First-principles data

DFT-PBEsol gives the (10-10) surface of MoC (molybdenum monocarbide) (P6_3/mmc, no. 194) (7.5-Å-thick slab) a mean nearest-neighbour distance of 2.119 angstrom, a slab thickness d between the centres of the outermost atoms of 6.124 angstrom and a shortest interatomic distance of 2.072 angstrom. DFT-PBEsol gives the (100) surface of Li2ScInO4 (lithium scandium indium oxide) (I-4m2, no. 119) (4.2-Å-thick slab) a mean nearest-neighbour distance of 2.091 angstrom, a slab thickness d between the centres of the outermost atoms of 2.396 angstrom and a shortest interatomic distance of 1.986 angstrom. DFT-PBEsol predicts that a (001) film of HfO2 (about 10 Å thick, with S for the outermost O) has a mean nearest-neighbour distance of 2.137 angstrom, a height difference Δz between the highest and lowest atoms of 9.931 angstrom and a nearest-neighbor distance between a substituted site and the rest of the film of 2.539 angstrom. DFT-PBE gives the (111) surface of K2PtCl6-type rubidium hexachlorotitanate(IV) (11.8-Å-thick slab) a mean nearest-neighbour distance of 2.615 angstrom, a slab thickness d between the centres of the outermost atoms of 8.695 angstrom and a shortest interatomic distance of 2.343 angstrom. PBE+D3(BJ) predicts that a sheet of Pt3Se4Te2 (P3m1) (1 layer) has a mean nearest-neighbour distance of 2.578 angstrom, a height difference Δz between the highest and lowest atoms of 12.58 angstrom and an a-axis lattice constant of 3.850 angstrom. DFT-PBE predicts that the (110) surface of Ti-Co-Cu compound TiCoCu2 (Pmmm, no. 47) (8.7-Å-thick slab) (remark: doubtful) has a mean nearest-neighbour distance of 2.413 angstrom, a slab thickness d between the centres of the outermost atoms of 6.831 angstrom and a shortest interatomic distance of 2.369 angstrom. DFT-PBEsol gives the (100) surface of BaHfTe3 (barium hafnium telluride) (Pnma, no. 62) (4.0-Å-thick slab) a mean nearest-neighbour distance of 2.894 angstrom, a slab thickness d between the centres of the outermost atoms of 2.694 angstrom and a shortest interatomic distance of 2.723 angstrom. DFT-PBE gives the (100) surface of Mg-Pd-Zn compound Mg4PdZn (C2/m, no. 12) (15.2-Å-thick slab) a mean nearest-neighbour distance of 2.768 angstrom, a slab thickness d between the centres of the outermost atoms of 13.18 angstrom and a shortest interatomic distance of 2.739 angstrom.